Calculated properties

one hydrogen atom introduced into the amorphous Ta75Si25 structure, highest transition state along the easiest infinite diffusion path in a single cell, Ta neighbor distances 1.84/1.86/1.86 Å | DFT (r2SCAN) (remark: a learned potential made the glass) | ωim of H in the fixed host, lowest of three modes 834 cm-1 | middle of the three H normal-mode frequencies in a rigid host 1565 cm-1 | vibrational frequency ν_max of H (highest of 3 modes, fixed host) 1858 cm-1